r2SCAN molecular dynamics predicts that the Ge recoil in cubic SiGe in F-43m (struck atom coordinated to 4 Si, 144 atoms per cell, 0 K, momentum transfer along [0.75 0.4 1], 54° off the direction to a bonded atom, Ge lying 3.7 Å downrange at a lateral offset of 1.3 Å) has a farthest excursion of the struck atom (after a recoil of 6.91 eV) of 2.08 Å, a farthest excursion of the struck atom (after a recoil of 8.29 eV) of 2.39 Å, a farthest excursion of the struck atom (after a recoil of 9.95 eV) of 2.81 Å, a farthest excursion of the struck atom (after a recoil of 11.9 eV) of 3.41 Å, a farthest excursion of the struck atom (after a recoil of 14.3 eV) of 5.14 Å and a farthest excursion of the struck atom (after a recoil of 17.2 eV) of 5.44 Å.

RPBE//rev-vdW-DF2 predicts that SiH2OCH3* → CH3O* + SiH2* on the Si-terminated ZrSi2(021) surface (c < a < b) (remark: not checked against measurements) has a reaction energy (each species adsorbed separately) of -0.37 eV.

vdW-DF2 gives Ni(acac)2/Cu(111) (bare surface) (adsorbed as the whole molecule, 0.67 per square nanometre) (remark: the same calculation in r2SCAN+rVV10 missed its lab check) an adsorption energy (negative if bound) of -1.08 eV.

LAK on r2SCAN geometries predicts that a Zn atom (bonded to 4 O; 2.55 Å from the defect) at an O vacancy holding one H (charge -1; as H on metal; the missing O was bonded to 1 In, 1 Ga and 2 Zn; nearest metals Ga at 1.9 Å, Zn at 2.1 Å, In at 2.3 Å, Ga at 2.4 Å and Zn at 2.5 Å) in amorphous phase of InGaZnO4 (270 K/ps quench) (remark: such values missed their lab check; a learned potential made the glass; metals trap two of the electrons, and in HSE06 such forms are almost never as stable as charge +1; the sign means little, as η is near 1) has a quadrupole coupling C_Q of ⁶⁷Zn of 46.3 MHz.

r2SCAN+rVV10 gives the reaction SiCl4(g) → SiCl3* + Cl* (dissociative adsorption; SiCl3 goes to the C atom and Cl to the Si atom) at an atom of a step's edge and a top atom bonded to it (bare Si and bare C) on otherwise H-covered 4H-SiC(000-1) with bilayer steps (2.62 nm² cell) a length of the new Si-C bond in the product of 1.85 Å and a length of the new Cl-Si bond in the product of 2.11 Å.

detailed balance with unit sticking on r2SCAN+rVV10//rev-vdW-DF2 predicts that cyclo-C(CH2CH3)CH2CH2CHCHCH_ads at the Ru(10-11) surface (remark: the same calculation in rev-vdW-DF2 missed its lab check on binding energies) has a log10 of the desorption rate constant in s⁻¹ (200 °C) of -16.8, a log10 of the desorption rate constant in s⁻¹ (300 °C) of -10.6 and a log10 of the desorption rate constant in s⁻¹ (400 °C) of -6.3.

RPBE//rev-vdW-DF2 gives CHCHC* on Ni(111) (remark: the same calculation in rev-vdW-DF2 missed its lab check) a formation energy (against CH4(g) and H2(g)) of 4.77 eV.

r2SCAN+rVV10 predicts that the band of the skeletal bend at N bonded to two C and Hf (mixed with the Hf-N stretch of N bonded to two C and Hf; rock of CH3 bonded to N; one mode per cell) at the reacting site after the step O-H* + HfCp(NMe2)3 → O-Hf(C5H5)(NMe2)2* + HNMe2 on α-cristobalite SiO2(101) with 4.9 single silanols per nm² (1.6 nm² cell) (remark: not checked against measurements; the product may have lower forms) has an infrared intensity (per cell, field normal to the surface) of 0.4 km/mol.